transition-state theory on rev-vdW-DF2//r2SCAN+rVV10 run on α-cristobalite SiO₂(101) slab terminated by 4.9 single Si–OH groups per nm² of surface, etch step (*O)2(*S)SiF + HF(g) + H2O(g) → (*O)2SiF2 + *SH + H2O(g) (HF breaking the Si-S back bond, with H2O as the proton's relay; S in place of one of the site's O neighbours), 1.63 nm² cell (remark: r2SCAN+rVV10 missed its lab check on barriers; the products lie above the transition state) finished: decadic logarithm of the barrier-crossing rate constant in s⁻¹ from the adsorbed state at 25 °C = -3.1, decadic logarithm of the barrier-crossing rate constant in s⁻¹ from the adsorbed state at 250 °C = 3.4, decadic logarithm of the barrier-crossing rate constant in s⁻¹ from the adsorbed state at 600 °C = 6.8
transition-state theory on rev-vdW-DF2//r2SCAN+rVV10 run on hydroxylated α-Al₂O₃ substrate, (0001) face, bridging OH site density 15.3 nm⁻², reaction O-SiMe2(NMe2)* + H2O → O-SiMe2(OH)* + HNMe2 (co-reactant's ligand exchange; following O-H* + SiMe2(NMe2)2 → O-SiMe2(NMe2)* + HNMe2; the grafted Si is bonded to one O of the surface), 1.37 nm² cell (remark: r2SCAN+rVV10 missed its lab check on barriers) finished: log k (base 10, s⁻¹) referenced to the adsorbed state, T = 300 °C = -2.6, log k (base 10, s⁻¹) referenced to the adsorbed state, T = 400 °C = -0.5
transition-state theory on HSE06-D3(BJ)//r2SCAN+rVV10 run on H-terminated Ge(110) except at the reaction site, reaction AsH2C(CH3)3(g) → AsHC(CH3)3* + H* (dissociative adsorption) at two bonded surface atoms (bare Ge and bare Ge), 1.36 nm² cell (remark: r2SCAN+rVV10 missed its lab check on barriers) finished: log k (base 10, s⁻¹) referenced to the adsorbed state, T = 300 °C = 6.1, log k (base 10, s⁻¹) referenced to the adsorbed state, T = 400 °C = 7.1, log k (base 10, s⁻¹) referenced to the adsorbed state, T = 500 °C = 7.9
transition-state theory on r2SCAN+rVV10 run on unpassivated Rh(111) surface, reaction SiH2Cl* → SiH2* + Cl* (further dissociation; following SiH2Cl2 → SiH2Cl* + Cl*; the grafted Si is bonded to three Rh of the surface), 0.99 nm² cell (remark: not checked against measurements; r2SCAN+rVV10's magnetism here may be an artefact) finished: lg(k/s⁻¹), path start → TS, at 100 °C = 11.8, lg(k/s⁻¹), path start → TS, at 200 °C = 12.0, lg(k/s⁻¹), path start → TS, at 300 °C = 12.1, lg(k/s⁻¹), path start → TS, at 400 °C = 12.2
transition-state theory on HSE06-D3(BJ)//r2SCAN+rVV10 run on β-Si₃N₄(0001), surface coverage 6.0 NH₂ nm⁻² and 6.0 NH nm⁻², reaction N-H* + AlMe2(OiPr) → N-AlMe(OiPr)* + CH4 (first ligand exchange), 1.50 nm² cell (remark: r2SCAN+rVV10 missed its lab check on barriers) finished: log k (base 10, s⁻¹) referenced to the adsorbed state, T = 100 °C = -5.0, log k (base 10, s⁻¹) referenced to the adsorbed state, T = 200 °C = -1.2, log k (base 10, s⁻¹) referenced to the adsorbed state, T = 300 °C = 1.3, log k (base 10, s⁻¹) referenced to the adsorbed state, T = 400 °C = 3.0
transition-state theory on rev-vdW-DF2//r2SCAN+rVV10 run on otherwise clean Ge₀.₈₇₅Sn₀.₁₂₅(001)-2×1 with its in-plane lattice constant fixed to that of Ge (strain −1.9%), reaction Cl* + H* → HCl(g) (recombinative desorption) at the two atoms of one dimer (Ge-Cl and Ge-H), 2.56 nm² cell (remark: r2SCAN+rVV10 missed its lab check on barriers; one random arrangement of the alloy; the products lie above the transition state) finished: decadic logarithm of the kinetic constant for passing over the barrier, k in s⁻¹, at 300 °C = 1.6, decadic logarithm of the kinetic constant for passing over the barrier, k in s⁻¹, at 400 °C = 3.3, decadic logarithm of the kinetic constant for passing over the barrier, k in s⁻¹, at 500 °C = 4.6
transition-state theory on rev-vdW-DF2//r2SCAN+rVV10 run on clean Si₀.₅Ge₀.₅(001)-(2×1) strained to Si (−2.0%), reaction SiH2Cl2(g) → SiHCl2* + H* (dissociative adsorption) at the two atoms of one dimer (bare Si and bare Si), 2.36 nm² cell (remark: r2SCAN+rVV10 missed its lab check on barriers; one random arrangement of the alloy) finished: log k (base 10, s⁻¹) referenced to the adsorbed state, T = 800 °C = 10.2, log k (base 10, s⁻¹) referenced to the adsorbed state, T = 1000 °C = 10.5
transition-state theory on r2SCAN+rVV10 run on α-AlF3(01-12) with one added AlF3 unit, ligand transfer F* + AlCl(CH3)2 → CH3* + AlFCl(CH3), which hands CH3 to the added Al atom (originally bonded to 5 F), 1.92 nm² cell (remark: this method missed its lab check on barriers; a higher saddle may lie on the way; the barrier may be largely the molecule's release from another site; the products lie above the transition state) finished: common logarithm of the elementary-step rate constant in s⁻¹ at 150 °C, referenced to the adsorbed state = -9.7, common logarithm of the elementary-step rate constant in s⁻¹ at 250 °C, referenced to the adsorbed state = -5.4, common logarithm of the elementary-step rate constant in s⁻¹ at 350 °C, referenced to the adsorbed state = -2.4